Simulation summary

HSE06 predicts that barium scandium oxide (Ba2Sc2O5) (Pbam) (at p = 4 GPa) has a calculated minimum direct band gap of 4.429 eV and a median ħω of optical transitions of 10.36 eV.
LDA predicts that barium gallium selenide (BaGa2Se4) (Cccm) (+2.25% biaxial strain parallel to (010)) has a calculated minimum direct band gap of 1.940 eV.
BLYP gives MgPb3S3Se (R3m) (+4.5% biaxial strain parallel to (0001)) a calculated minimum direct band gap of 0.823 eV.
TASK gives PICl6 (P-42_1m) (at p = 4 GPa) a calculated minimum direct band gap of 3.473 eV.